Simulation summary

silver gold tin antimonide (AgAu$_{7}$Sn$_{2}$Sb$_{2}$) [#139] by r2SCAN meta-GGA -> distance between the nearest gold and tin atoms 2.67 angstrom, distance between the nearest gold and antimony atoms 2.71 angstrom, distance between the nearest silver and gold atoms 2.89 angstrom
La-Ag-Ga-Al compound La$_{2}$Ag$_{4}$GaAl$_{3}$ [#115] by r2SCAN meta-GGA -> ⟨q$_{Bader}$⟩(La) 1.54 e, ⟨q$_{Bader}$⟩(Ag) -1.43 e, ⟨q$_{Bader}$⟩(Ga) -0.11 e, ⟨q$_{Bader}$⟩(Al) 0.92 e
potassium sodium beryllium hydride (K$_{3}$NaBe$_{2}$H$_{8}$) [#164] by r2SCAN meta-GGA -> Bader volume averaged over K sites 21.2 Å³, Bader volume averaged over Na sites 9.4 Å³, Bader volume averaged over Be sites 2.2 Å³, Bader volume averaged over H sites 14.1 Å³
hafnium copper arsenide (HfCu$_{2}$As$_{2}$) [#164] by r2SCAN meta-GGA -> density of states at the Fermi level with spin-orbit coupling 0.12 per eV per atom
Ba-Zn-Ga compound BaZnGa$_{3}$ [#107] by r2SCAN meta-GGA -> Bader volume averaged over Ba sites 26.0 Å³, Bader volume averaged over Zn sites 19.2 Å³, Bader volume averaged over Ga sites 21.7 Å³
Zr4IrZn [I422] by r2SCAN meta-GGA -> second-order elastic constant C$_{11}$ 180 GPa, second-order elastic constant C$_{12}$ 125 GPa, second-order elastic constant C$_{13}$ 96.8 GPa, second-order elastic constant C$_{33}$ 167 GPa, second-order elastic constant C$_{44}$ 44.7 GPa, second-order elastic constant C$_{66}$ 16.7 GPa
Pt-In-Sn compound Pt$_{12}$In$_{3}$Sn [#123], 119Sn Mössbauer spectrum by r2SCAN meta-GGA -> Sn isomer shift δ (vs. CaSnO$_{3}$ or SnO$_{2}$) 1.45 mm/s, tin quadrupole splitting Δ -0.02 mm/s
Rh2CuSn2 [Pmma] by r2SCAN meta-GGA -> density of states at the Fermi level with spin-orbit coupling 0.45 per eV per atom
hafnium palladium indium antimonide (Hf$_{2}$Pd$_{2}$InSb) [#122] by r2SCAN meta-GGA -> ⟨q$_{Bader}$⟩(Hf) 1.70 e, ⟨q$_{Bader}$⟩(Pd) -1.47 e, ⟨q$_{Bader}$⟩(In) -0.10 e, ⟨q$_{Bader}$⟩(Sb) -0.37 e
C$_{14}$H$_{13}$N$_{3}$O$_{6}$ [#4] by r2SCAN+rVV10 shifted to the HSE06 gap -> refractive index n at 28° from [100] (λ = 589 nm) 1.60, real part of the refractive index for E ∥ b at 589 nm 1.91, principal index of refraction at λ = 589 nm with vibration direction 43° from c 1.97
Sr$_{2}$YFe$_{2}$GaO$_{7}$ [#9] by r2SCAN+U -> density of states effective mass for electrons 0.54 mₑ, effective density of states for electrons at T = 300 K 9.8e+18 cm^-3, E(next same-spin CB) − E(lowest CB) 0.05 eV, m$_{h}$* 6.4 mₑ, m$_{h}$* (DOS) 6.9 mₑ, VB effective density of states at 300 K 4.5e+20 cm^-3
calcium gallium germanide (Ca$_{2}$GaGe) [#11] by r2SCAN meta-GGA -> 4s-projected electron count per Ga site in the occupied bands 1.4, occupied Ga 4s band center relative to the Fermi level -5.83 eV, 4p-projected electron count per Ga site in the occupied bands 2.9, occupied Ga 4p band center relative to the Fermi level -1.68 eV, 4s-projected electron count per Ge site in the occupied bands 1.5, occupied Ge 4s band center relative to the Fermi level -8.14 eV
Sr-Mg-Au-Zn compound SrMg$_{2}$Au$_{4}$Zn [#166] by r2SCAN meta-GGA -> mean imaginary dielectric constant ε₂ due to interband transitions at wavelengths of 800 to 2500 nm 37
TbPdSb [P63/mmc] by r2SCAN meta-GGA -> ⟨q$_{Bader}$⟩(Tb) 1.67 e, ⟨q$_{Bader}$⟩(Pd) -0.90 e, ⟨q$_{Bader}$⟩(Sb) -0.77 e
TiTe5 [Cm] by r2SCAN shifted to the HSE06 gap with spin–orbit coupling -> zero-frequency electronic refractive index 5.68, high-frequency dielectric constant ε$_{∞}$ 32.3, 589 nm refractive index 3.48, long-wavelength birefringence 3.357, optical birefringence at 589 nm 0.302, lowest photon energy with direct absorption coefficient α$_{dir}$ ≥ 1 μm⁻¹ 0.45 eV
lithium silver aluminum selenide (LiAgAl$_{2}$Se$_{4}$) [#82] by r2SCAN meta-GGA -> E$_{hull}$ 0.0 meV atom⁻¹, atomization energy per atom 3.72 eV/atom, density ρ 4.21 g/cm^3
RbNa$_{2}$Mn$_{3}$(P$_{2}$O$_{7}$)$_{2}$Cl [#15] by r2SCAN+U -> E$_{hull}$ 0.0 meV atom⁻¹, density ρ 3.37 g/cm^3
Mg2MnNi3 [P63/mmc] by r2SCAN meta-GGA -> absorptive part of the interband relative permittivity at 0.5 eV 70, absorptive part of the interband relative permittivity at 0.75 eV 49, absorptive part of the interband relative permittivity at 1 eV 33, absorptive part of the interband relative permittivity at 1.25 eV 29, absorptive part of the interband relative permittivity at 1.5 eV 26, absorptive part of the interband relative permittivity at 2 eV 19
silver lead ruthenium bromide (Ag$_{2}$PbRuBr$_{8}$) [#10] by r2SCAN+rVV10 -> occupied Ru 4d band center relative to the Fermi level -2.74 eV, 4p-projected electron count per Br site in the occupied bands 5.3, occupied Br 4p band center relative to the Fermi level -2.79 eV
Y-Rh-In compound Y$_{2}$RhIn [#123] by r2SCAN meta-GGA -> lightness (L*) 74, CIELAB a* -2, CIELAB b* 2, C* (CIELAB color) 3
lanthanum technetium chloride (La$_{4}$TcCl$_{5}$) [#12] by r2SCAN+rVV10 -> net magnetic moment μ 0.03 μB per atom
BaCo$_{2}$(PO$_{4}$)$_{2}$ [#148] by r2SCAN+U -> 2p-projected electron count per O site in the occupied bands 5.1, centre of gravity of the occupied O 2p states with respect to the top of the valence band -3.78 eV
Ti$_{3}$Pd$_{3}$GeSi$_{2}$ [#189] by r2SCAN meta-GGA -> Drude plasma energy ħΩ_p 1.45 eV, square root of the mean-square Fermi velocity 1.40 ×10⁵ m/s, figure of merit ρ$_{0λ}$ 38.9 ×10⁻¹⁶ Ω m², ω$_{p}$,min 1.23 eV, largest intraband plasma frequency 1.81 eV, product of bulk resistivity and mean free path (ρ$_{0λ}$) along the optimal axis 29.5 ×10⁻¹⁶ Ω m²
ThNi2Al3 [P6/mmm] by r2SCAN meta-GGA -> ΔH$_{f}$ -0.67 eV/atom